DFT results

| Formula | System | Method | Remark | Log10 of the gas pressure in bar (25 °C) | Log10 of the gas pressure in bar (100 °C) | Log10 of the gas pressure in bar (400 °C) |
|---|---|---|---|---|---|---|
| single O atom inserted into amorphous Ta4N5 | mean over cells, most stable site half filled in equilibrium with ideal triplet O2 gas | PBEsol on rescaled r²SCAN geometries | not checked against measurements; a most stable site has a host atom moved to another place, and a lower one may have been missed; a learned potential made the glass | -137.9 | -108.3 | -56.0 |